DFT results

When Li2ZnGeSe4 (#82) is calculated with HSEsol, the formation energy is -0.90 eV atom⁻¹. When YCoH6 (R-3m) is calculated with r²SCAN, the formation energy is -0.41 eV atom⁻¹. We ran r²SCAN on NaGe2N3 (#8) and found that its formation energy is -0.31 eV atom⁻¹. When SrRuVO5 (#15) is calculated with r²SCAN, the formation energy is -2.34 eV atom⁻¹. When Cs2ThPaF11 (Cm) (no spin) is calculated with r²SCAN, the formation energy is -3.93 eV atom⁻¹. We ran r2SCAN+rVV10 on MnPdP (#129) and found that its formation energy is -0.52 eV atom⁻¹. When EuBr2 (tetragonal, P4/n) is measured, the formation enthalpy is -719.6 kJ/mol (298.15 K). When EuBr2 (#62) is calculated with r2SCAN+rVV10, the formation energy is -2.33 eV atom⁻¹. When Ca2HfO4 (#55) is calculated with r²SCAN, the formation energy is -3.53 eV atom⁻¹.